DFT results

We ran PBEsol on Ga2AlBN4 in P3m1 and found that its m$_{e}$* is 0.30 m_0.